Computed values

Compound	Case	Functional	Remark	Result
bare Si(100), with buckled dimers (p(2×2))	one impact of a neutral 5 eV H atom, incident along the normal, on a line that passes 1.79 Å from Si at the top and 0.84 Å from Si 1.4 Å below the top, slab at 0 K, depths below the host's highest atom, negative above it	r2SCAN molecular dynamics	one trajectory, not a mean	shortest projectile–atom distance in the 11.8 fs snapshot 1.31 angstrom; shortest projectile–atom distance in the 13.8 fs snapshot 1.74 angstrom; shortest projectile–atom distance in the 29.5 fs snapshot 1.02 angstrom; shortest projectile–atom distance in the 31.3 fs snapshot 1.37 angstrom; shortest projectile–atom distance in the 54 fs snapshot 1.48 angstrom; shortest projectile–atom distance in the 78 fs snapshot 1.85 angstrom
bare W(100)	one impact of a neutral 15 eV He atom, incident along the normal, on a line that passes 0.77 Å from W at the top and 1.23 Å from W 1.5 Å below the top, slab at 0 K, depths below the host's highest atom, negative above it	r2SCAN molecular dynamics	one trajectory, not a mean	shortest projectile–atom distance in the 16.9 fs snapshot 2.20 angstrom; shortest projectile–atom distance in the 22.3 fs snapshot 1.42 angstrom; shortest projectile–atom distance in the 28 fs snapshot 1.91 angstrom; shortest projectile–atom distance in the 30.5 fs snapshot 2.48 angstrom; shortest projectile–atom distance in the 35.5 fs snapshot 3.70 angstrom